Simulation summary

With PBEsol, we obtain for the Cl_I defect (site 1 of 2) in a sheet of zirconium diiodide (1 in 24) an ionization potential of 4.09 eV.

Calculations on the (100) surface plane of Rb2RuCl5Br [#107] (7.0 Å film) with HSE06 yield an ionization potential of 7.04 eV.

With LDA, we obtain for the (10-11) surface of Cs3Bi2Cl9 [P321] (10.8 Å film) an ionization potential of 6.57 eV.

Calculations on the (11-20) surface plane of SrCa2Te3 [#164] (13.6 Å film) with LDA yield an ionization potential of 4.30 eV.

With r²SCAN, we obtain for a nanosheet of 2H-tungsten ditelluride (1 layer) an ionization potential of 4.85 eV.

Calculations on the (100) surface of Ga5NPAs3 [Imm2] (7.6 Å film) with PBEsol yield an ionization potential of 4.80 eV.

With HSE06, we obtain for the (10-11) surface plane of BaCaBiBr [#166] (13.5 Å film) an ionization potential of 3.95 eV.

With r2SCAN+D4, we obtain for the (110) surface plane of ordered CdS0.5Se0.5 [#122] (8.4 Å film) an ionization potential of 6.12 eV.

Calculations on the (110) surface plane of cadmium cyanamide [#122] (3.4 Å film) with WC yield an ionization potential of 5.40 eV.

Calculations on the (010) surface of SrS3 [Aea2] (4.0 Å film) with r²SCAN yield an ionization potential of 4.88 eV.

With SCAN+rVV10, we obtain for a slab model of the (001) surface of NiGaO3 (about 9 Å thick ({0001} on the underlying hexagonal axes), with Al for the outermost Ga) an ionization potential of 6.55 eV.

Calculations on a nanosheet of AlGeTe3 with LDA yield an ionization potential of 5.56 eV.